Computed values

[r2SCAN meta-GGA] barium hexafluoroplumbate(IV) (BaPbF6) (R-3m), substitutional O impurity at the F site (OF), 4.17% O: computed widest gap in the density of states around E_F = 2.304 eV, computed E_LUMO − E_HOMO = 2.304 eV
[HSE06 hybrid DFT] SrCaHf2O6 (Imm2): computed widest gap in the density of states around E_F = 5.715 eV, computed E_LUMO − E_HOMO = 5.715 eV
[DFT (PBEsol)] pyrite-type stannic oxide (Pa-3), substitutional Mo impurity at the Sn site (MoSn), 6.25% Mo (remark: doubtful: the moment doesn't fit the electron count, so bands are partly filled on this k-mesh): computed widest gap in the density of states around E_F = 0.987 eV, computed E_LUMO − E_HOMO = 0.000 eV [experiment: undoped SnO2 (P42/mnm): band gap 3.5 eV (approximate)]
[HSE12s] Ba2LaNbO6 (C2/m), substitutional Sn impurity at the Nb site (SnNb), 25% Sn: computed widest gap in the density of states around E_F = 4.260 eV, computed E_LUMO − E_HOMO = 0.000 eV, net spin magnetisation per cell = 1 μB, largest atomic spin magnetic moment = 0.151 μB
[vdW-DF-cx] tetragonal Ru2Ge3: computed widest gap in the density of states around E_F = 0.347 eV, computed E_LUMO − E_HOMO = 0.347 eV [experiment: band gap 0.34 eV (high-temperature, thermal gap)]
[HSE06 hybrid DFT] InGa3As4 (Pm): computed widest gap in the density of states around E_F = 0.798 eV, computed E_LUMO − E_HOMO = 0.798 eV [experiment: In0.25Ga0.75As (alloy, F-43m): band gap 1.18 eV (film, strained on GaAs, optical measurement)]
[HSE06 hybrid DFT] MgLa2MnO6 (R-3), substitutional Ca impurity at the Mg site (CaMg), 1 in 4: computed widest gap in the density of states around E_F = 3.712 eV, computed E_LUMO − E_HOMO = 3.712 eV, net spin magnetisation per cell = 12 μB, largest atomic spin magnetic moment = 2.717 μB
[r2SCAN meta-GGA] Ge7S2SeTe4 (Cm): computed widest gap in the density of states around E_F = 0.460 eV, computed E_LUMO − E_HOMO = 0.460 eV